DFT results

- Ba2 Mo1 O8 Ru1 Sr2 (space group C2, no. 5): PBE a 5.599 Å, length of lattice vector b 13.28 Å, unit cell dimension c 5.595 Å
- α-aluminium oxide: PBE a 4.808 Å, unit cell dimension c 13.12 Å; vs experiment: a = 4.758 Å (sapphire)
- PbMg2I6 (space group Cm): PBE+D3(BJ) a 7.319 Å, length of lattice vector b 4.232 Å, unit cell dimension c 21.07 Å, ρ 5.213 g/cc, mean NN distance 3.026 Å, average distance from I to its 3 nearest neighbors 3.027 Å
- Br3 Cl1 H8 Li4 O4 (space group Pm, no. 6): PBEsol a 5.527 Å, length of lattice vector b 7.697 Å, unit cell dimension c 5.578 Å, ρ 2.625 g/cc, mean NN distance 1.452 Å, lattice parameter β (conventional cell) 91.06 °